VCl3, sheet | PBEsol | work function: 5.7 eV
intermetallic FeCoNi(100) surface [I4mm], 3.7 Å film | PBEsol | work function: 4.4 eV
Ag3Sn, (100) film, about 7 Å thick, with Pd for the outermost Ag | PBE | work function: 4.4 eV
intermetallic Pt2Ga3(0001) surface [P-3m1], 10.4 Å film | PBE | work function: 4.2 eV
Pt2GeSi(010) surface [Pmc21], 12.0 Å film | PBEsol | work function: 4.7 eV
tantalum niobium carbide (Ta4NbC5) [C2/m], (100) facet, 18.3 Å film | vdW-DF-C09 | work function: 4.1 eV
intermetallic Cu3Ni(111) surface [Pm-3m], 4.1 Å film | AM05 | work function: 4.9 eV
Ti2GeSi3(110) surface [C2221], 17.9 Å film | PBEsol | work function: 4.8 eV